Cl at a Σ = 5 (001) twist boundary in bcc Mo, areal solute density 1/0.99 nm⁻² / RPBE (remark: only its sign in r2SCAN was checked against measurements) / Rice-Wang embrittlement energy per solute atom, signed negative for embrittlers and positive for cohesion enhancers, solute at its lowest-energy site on either fracture surface: -4.44 eV
S at the fcc Cu Σ9 (114)[1-10] symmetric tilt GB, areal solute density 1/1.08 nm⁻² / DFT-PBEsol (remark: only its sign in r2SCAN was checked against measurements) / free-surface minus interface segregation energy per solute atom (Rice-Wang, negative = embrittling), with the solute at its as-cleaved surface site: -1.17 eV
Th at the Ir/β-Si3N4 coincidence phase boundary, (111) plane of Ir against (0001) plane of β-Si3N4, Γ = 1/1.60 atoms/nm², 25:3 interface supercell, twisted by 30°, Si3N4 lattice strained 3.2% and 3.2% / DFT-PBEsol (remark: the same calculation in r2SCAN missed its lab check; an idealized interface, with no sites tried inside the Si3N4; includes a transfer of charge that parted faces wouldn't have) / solute-induced change in the work of separation per solute atom in the Rice-Wang model, solute on the Si3N4 side after fracture (negative = embrittling): 1.93 eV
Zn substituting for Al at the Σ5 (310)[001] symmetric tilt grain boundary in CsCl-type RuAl, one solute atom per 0.84 nm² / RPBE (remark: not checked against measurements) / free-surface minus interface segregation energy per solute atom (Rice-Wang, negative = embrittling), with the solute at its as-cleaved surface site: -0.19 eV